| Formula | Space group | Case | Method | Remark | WF [eV] | experimental value |
|---|---|---|---|---|---|---|
| rutile WO2 | P42/mnm | (101) surface, 7.1 Å film | rev-vdW-DF2 | - | 4.16 | WO2 (P21/c): work function = 4.95 eV |
| tetragonal SrGa₆ (101) | P4/nbm | 9.5 Å slab | HISS | doubtful: the cells may differ in a second way, such as a distortion that only some of them made, so their differences needn't come from the stated change | 3.89 | - |
| orthorhombic Zr₃ZnO (110) | Cmcm | 9.7 Å slab | PBEsol | - | 3.58 | - |
| Ta₂WMo₆ | - | slab cut parallel to the (100) plane, ~12 Å thick, indexed on the ordered crystal's axes, outermost Mo replaced by Co | PBEsol | - | 4.54 | - |